DFT results

Within r2SCAN+rVV10, SnBaTe2F in P4/nmm is found to have a 5s-projected electron count per Te site in the occupied bands of 1.8, a centroid of the occupied Te 5s PDOS (EF = 0) of -10.60 eV, a 5p-projected electron count per Te site in the occupied bands of 4.5, a centroid of the occupied Te 5p PDOS (EF = 0) of -1.86 eV, a 2p-projected electron count per F site in the occupied bands of 5.7 and a centroid of the occupied F 2p PDOS (EF = 0) of -4.88 eV.